Simulation summary

La2LiO6Sb (P2_1/c), (010) facet, 5.7 Å thick layer
functional: HSEsol+SOC
electron affinity (EA): 2.41 eV

Ag2GaAl6 (C2/m), (100) surface, 4.2 Å film
functional: WC
workfunction: 4.36 eV

K3B6O10Br (R3m), Sr substituting for K, 1 in 6
functional: HSE06
ΔE_sub: 0.86 eV

lanthanum hafnium titanium oxide La4HfTi2O12 (R-3)
functional: r²SCAN
volume per atom: 12.8 Å³/atom

francium potassium chromium oxide FrK2CrO4 (I-42m), neutral Cr vacancy, supercell size: 32 atoms, reference: pure elements
functional: PBEsol
E_form: 9.72 eV

Ti3Co2Cu intermetallic (P4/mmm), (110) facet, 8.3 Å thick layer
functional: optB86b-vdW
remark: doubtful
workfunction: 4.12 eV

C4HgN4Se4Zn (I-4), B substitutional on C, 1/8 substitution
functional: r²SCAN+rVV10
remark: doubtful: it includes the strain energy of another functional's geometry
ΔE_sub: 0.67 eV

yttrium silver aluminum germanide Y3AgAl3Ge2 (P-62m), (10-10) facet, 18.1 Å thick layer
functional: vdW-DF-cx
remark: doubtful: it includes the strain energy of another functional's geometry
surface energy: 1.38 J/m^2

VSn intermetallic (I4/mmm), (001) facet, 22.3 Å thick layer
functional: LDA
workfunction: 4.61 eV

SrMgCu2Si2 (P-3m1), Sn substituting for Mg, 1 in 4
functional: r²SCAN
length of lattice vector a: 4.158 angstrom
cell length c: 7.418 angstrom
mean dopant–neighbour distance over the 12 closest atoms: 2.824 angstrom
relative change in volume per atom: 1.475 %

Cd5STe4 (I-4m2), (100) facet, 4.5 Å thick layer
functional: r²SCAN+SOC
remark: doubtful: it includes the strain energy of another functional's geometry
surface energy: 0.25 J/m^2

Ca3MgF8 (Pm-3m)
functional: PBEsol
calculated band gap Eg: 6.43 eV

TiFeTe (F-43m), neutral Te-on-Fe antisite, 48-atom cell
functional: r²SCAN+rVV10
calculated width of the largest electronic gap close to EF: 0.480 eV
calculated energy separation between the highest filled and lowest empty states: 0.480 eV

cesium cobalt sulfide CsCo2S2 (I4/mmm), (101) facet, 7.1 Å thick layer
functional: r²SCAN
electron affinity (EA): 3.71 eV

SrAl2As2 (P63/mmc), (11-20) surface, 4.0 Å film
functional: LDA
remark: doubtful: it includes the strain energy of another functional's geometry
surface energy: 0.72 J/m^2

iron niobium oxide Fe2Nb2O7 (C2/m), (010) facet, 8.1 Å thick layer
functional: r²SCAN
max. atomic spin moment ms: 3.474 Bohr magnetons

cubic gallium(III) antimonide
functional: ωB97X
calculated width of the largest electronic gap close to EF: 4.500 eV
calculated energy separation between the highest filled and lowest empty states: 4.500 eV
lab value: band gap 0.68 eV (300 K)

Ge6SiSn3 (Cm), C substitutional on Ge (site 2 of 6), 1/18 substitution
functional: optPBE-vdW
near-Fermi-level density of states (DOS, window half-width ≈ 0.4 eV): 0.108 states/eV per atom

ilmenite-type ZnGeO3 (R-3), Bi substituting for Zn, 1 in 8
functional: r²SCAN
length of lattice vector a: 5.039 angstrom
cell length c: 14.25 angstrom
mean dopant–neighbour distance over the 3 closest atoms: 2.226 angstrom
relative change in volume per atom: 5.910 %

uranium nickel boride UNiB4 (I4/mmm), P substitutional on B (3-fold site), 1/32 substitution
functional: LDA
near-Fermi-level density of states (DOS, window half-width ≈ 0.4 eV): 0.987 states/eV per atom
spin polarization near the Fermi level: 21.85 %
total spin moment ms of the cell: 6.729 Bohr magnetons
max. atomic spin moment ms: 0.812 Bohr magnetons

LaPdGaN (P4/nmm), neutral Ga-on-Pd antisite, 32-atom cell
functional: TM
near-Fermi-level density of states (DOS, window half-width ≈ 0.4 eV): 0.342 states/eV per atom

ScTaRuFe intermetallic (F-43m), (110) facet, 6.6 Å thick layer
functional: r²SCAN
remark: doubtful
workfunction: 4.27 eV

AsBrCdHg (Pmma), two-dimensional structure, 1-layer slab
functional: PET-MAD-S 1.6+D3(BJ) (machine-learned potential)
ΔHf: -0.43 eV per atom

Pd2Cd intermetallic (P-1)
functional: HSE06
volume per atom: 16.4 Å³/atom